Calculated properties

Compound & Case & Method & Remark & Core-level Cu 2p3/2 binding energy (from the Fermi level, calibrated to one measured line) [eV] & Core-level Cu 2p3/2 binding-energy shift (relative to the substrate's own line) [eV] \\
\hline
adsorbate-free Cu(111) & surface Cu atom (bonded to 9 Cu, and to Al and Br of the adsorbate; 0.1 Å below the adsorbate-free surface's top heavy atom) beside intact adsorbed AlBr3, adsorption density 1.14 nm⁻² & RPBE ΔSCF on r2SCAN+rVV10 geometries & its lab check passed, but had no case like this & 933.00 & 0.19 \\